Computed values

KPbInBr6 (P-31c) / r2SCAN+rVV10 / volume 35 Å³/atom
Ca2La2Co (P4/mmm) / r²SCAN / volume 34 Å³/atom